First-principles data

TPSS predicts that PtAlSn [F-43m] (remark: doubtful: it includes the strain energy of another functional's geometry) has an alloy formation enthalpy from the Fm-3m parent compounds PtSn2 and PtAl2 of 15.68 meV per atom.